HSE06-D3(BJ)//r2SCAN+rVV10 run on chlorinated monoclinic HfO2(-111), with 2.3 terminal Cl and 6.9 bridging Cl per nm², reaction Cl* + RuO4 → RuO4Cl* (bound by one of its O in the place of that Cl), 1.31 nm² cell (remark: not checked against measurements; includes the strain of a crowded layer) finished: E(adsorbed products) − E(separated reactants) = 0.65 eV
r2SCAN+rVV10 run on clean TiN(100), reaction AlH3(NMe3) → AlH2(NMe3)* + H* (AlH3(NMe3) = trihydrido(trimethylamine)aluminium), cell footprint 1.16 nm² (remark: not checked against measurements; its electronic state is in doubt) finished: E(adsorbed products) − E(separated reactants) = -1.22 eV